r²SCAN+rVV10 run on tetragonal AuRb2CsO [P4/mmm, no. 123] finished: real part of the relative permittivity at 633 nm = 3.9, ε2 at 633 nm = 0.47
r2SCAN run on tetragonal IrRhCaSi2 [I-4m2, no. 119] finished: B0 = 142 GPa
r2SCAN run on monoclinic Mo2YLaSi2C [Cm, no. 8] finished: stiffness coefficient c44 = 96.8 GPa, stiffness coefficient c55 = 71.0 GPa, stiffness coefficient c66 = 72.4 GPa, stiffness coefficient c15 = 25.6 GPa, stiffness coefficient c25 = -5.3 GPa, stiffness coefficient c35 = -6.8 GPa
r2SCAN run on tetragonal Sc2Eu2Ge2O [I4/mmm, no. 139], europium-151 Mössbauer spectra finished: δ(Eu) relative to EuF3 = -8.7 mm/s, Eu quadrupole interaction eQV_zz = 3.06 mm/s, europium electric field gradient (Vzz) = 2.44 ×10²¹ V/m², EFG asymmetry parameter η at the Eu site = 0.00
r2SCAN run on M23C6-type Cr21Mo2C6 finished: ⟨q_Bader⟩(Mo) = 0.10 e, ⟨q_Bader⟩(Cr) = 0.48 e, ⟨q_Bader⟩(C) = -1.71 e
r2SCAN run on monoclinic Mn9Mo2Hf [Cm, no. 8] finished: rigidity modulus = 84.3 GPa, E-modulus = 193 GPa, Poisson ratio = 0.14, mass density = 8.56 g/cm^3, incompressibility K = 88.9 GPa, elastic anisotropy index Aᵁ = 0.07
r²SCAN+rVV10 run on monoclinic C5H3CuN5O2 [C2/c, no. 15] finished: first-neighbor distance r(C–H) = 1.08 Å, NN N–N separation = 1.15 Å, first-neighbor distance r(C–O) = 1.24 Å, first-neighbor distance r(C–N) = 1.33 Å, first-neighbor distance r(Cu–N) = 1.96 Å
r²SCAN+rVV10 run on triclinic C23H27BrO4 [P1, no. 1] finished: average Bader volume of C = 8.8 Å3, average Bader volume of H = 6.7 Å3, average Bader volume of O = 16.5 Å3, average Bader volume of Br = 37.9 Å3
r2SCAN run on monoclinic CrMn2Na3Se6 [C2/m, no. 12] finished: site-projected magnetic moment of Mn = 4.01 μB, site-projected magnetic moment of Cr = 2.95 μB
r2SCAN run on tetragonal calcium peroxide [I4/mmm, no. 139] finished: ⟨q_Bader⟩(Ca) = 1.61 e, ⟨q_Bader⟩(O) = -0.81 e
r2SCAN run on orthorhombic NiFe5 [Cmmm, no. 65] finished: ρλ along the worst axis = 11.2 ×10⁻¹⁶ Ω m², degree of spin polarization of the current = 70 %
r²SCAN+rVV10 run on C10H14MnN8O2 [P-1] finished: average spin moment per Mn atom including induced moments = 5 μB
HSE06 run on Ba6As3P [P21/c] finished: calculated direct band gap = 1.29 eV, calculated band gap including spin-orbit coupling = 1.29 eV
r²SCAN+rVV10 run on orthorhombic Sn2BiTe3 [Immm, no. 71] finished: average Bader volume of Bi = 29.3 Å3, average Bader volume of Sn = 26.4 Å3, average Bader volume of Te = 36.7 Å3
r²SCAN+rVV10 shifted to the HSE06 gap run on FeAlH3 [Cmcm] finished: calculated blueshift of the absorption onset from the bandgap = 0.02 eV, direct absorption onset at α = 10 μm⁻¹ = 1.22 eV, linear absorption coefficient (direct transitions, 589 nm) = 2.8 per μm, ideal solar cell efficiency for a 0.5 μm thick absorber with direct absorption only = 31.8 %
r2SCAN run on tetragonal SnNbHf2 [P4/mmm, no. 123] finished: Nb NQCC (absolute value) = 84.8 MHz, highest zero-field quadrupole resonance frequency of the Nb nuclei = 14.1 MHz, tin electric field gradient (Vzz) = -4.38 ×10²¹ V/m², EFG asymmetry parameter η at the Sn site = 0.00